First-principles data

CuAs11S12Br12 (space group P1)
functional: HSE06+D3
remark: the magnetic order is undecided
highest magnetic moment on any atom: 0.51 μ_B
magnetisation μ_0M: 0.03 T

MnSnSi2O6 (space group C2/c)
functional: r2SCAN+U
highest magnetic moment on any atom: 4.25 μ_B
magnetisation μ_0M: 0.00 T
FM stabilisation energy against the most favourable competing order: -2 meV per magnetic atom

TiCr2B4 (space group Immm)
functional: DFT (r2SCAN)
highest magnetic moment on any atom: 1.34 μ_B
magnetisation μ_0M: 0.00 T
magnitude of the spin polarisation P at the Fermi energy: 0.00 %
FM stabilisation energy against the most favourable competing order: -49 meV per magnetic atom

Ca15Sn16RuO48 (space group R3)
functional: B3LYP
remark: the magnetic order is undecided
highest magnetic moment on any atom: 1.23 μ_B

CoZn (space group I4_1/amd)
functional: DFT (r2SCAN)
remark: the magnetic order is undecided
highest magnetic moment on any atom: 1.66 μ_B
magnetisation μ_0M: 0.75 T
magnitude of the spin polarisation P at the Fermi energy: 61 %
FM stabilisation energy against the most favourable competing order: 1 meV per magnetic atom

MnAlB4 (space group Pbam)
functional: DFT (r2SCAN)
highest magnetic moment on any atom: 1.93 μ_B
magnetisation μ_0M: 0.00 T
magnitude of the spin polarisation P at the Fermi energy: 0.00 %
FM stabilisation energy against the most favourable competing order: -20 meV per magnetic atom

Pt2NiAl (space group P4/mmm)
functional: DFT (r2SCAN)
highest magnetic moment on any atom: 0.69 μ_B
magnetisation μ_0M: 0.18 T
magnitude of the spin polarisation P at the Fermi energy: 52 %
FM stabilisation energy against the most favourable competing order: 13 meV per magnetic atom

Li15MnO7N (space group Pm)
functional: DFT (r2SCAN)
highest magnetic moment on any atom: 3.70 μ_B
magnetisation μ_0M: 0.00 T
FM stabilisation energy against the most favourable competing order: -8 meV per magnetic atom